Simulation summary

the first transition state in the aqueous cleavage of the Si-N bond of Si(NHSiH3)2F-NHSiH3 (a cluster model of silicon nitride) by water (3 further explicit waters, in pure water, associative path; at this point: Si-O forms) was studied in B3LYP-D4/C-PCM, where its Si-N distance (bond to the leaving group) equals 1.708 Å, its magnitude of the imaginary frequency equals 38 cm-1, its Si-O distance (forming bond) equals 2.677 Å and its angle between the forming bond and the bond to the leaving group equals 81 degrees.
the fourth intermediate in the aqueous cleavage of the Si-N bond of Si(NH2)2F-NHSiH3 (a cluster model of silicon nitride) by water (helped by H2SO4) (3 further explicit waters, etchant at 1 mol/L, its parts already together, associative path; at this point: adduct) was studied in B3LYP-D4/C-PCM, where its Si-N distance (bond to the leaving group) equals 1.772 Å.